Simulation summary

Compound & Space group & Theory & Remark & Formation energy [eV/atom] \\
\hline
tetragonal BaCu$_{2}$GeS$_{4}$ & No. 121 & r²SCAN & - & -0.9 \\
tetragonal Ca$_{2}$ReO$_{4}$ & No. 139 & LDA & doubtful: it includes the strain energy of another functional's geometry & -2.6 \\
monoclinic LuBiO$_{4}$ & No. 13 & GGA-PBEsol & - & -2.1 \\
ZnNi5 & P-62m & GGA-PBEsol & - & -0.1 \\
tetragonal CsKNa$_{2}$Mg$_{4}$P$_{4}$ & No. 107 & LDA & doubtful: it includes the strain energy of another functional's geometry & -0.6 \\
hexagonal V$_{2}$CO & No. 194 & RPA@r2SCAN & - & -1.3 \\
HfTi2S4Se2 & P-3m1 & rev-vdW-DF2 & - & -1.4 \\
Hf2Ni6B & Fm-3m & r²SCAN & - & -0.4 \\
C6H23N3NiO7Se & P-1 & r2SCAN+rVV10 & - & -0.5 \\
monoclinic Co$_{2}$Cu$_{2}$Ni$_{3}$ & No. 8 & SevenNet-l3i5 (machine-learned potential) & - & 0.1 \\
triclinic KSeO$_{4}$ & No. 2 & r²SCAN & - & -1.0 \\
rhombohedral Sc$_{3}$Zr$_{2}$N$_{4}$ & No. 166 & N12 & - & -1.6 \\